* CaV4O10 (Pmm2): r2SCAN+U K0 61 GPa
* (0001) YNi4B surface (P6/mmm): DFT-r2SCAN (remark: on the Ni side of (0001), with the saddle 0.27 eV below the gas) Ea(H2(g) dissociative adsorption, r2SCAN) 0 eV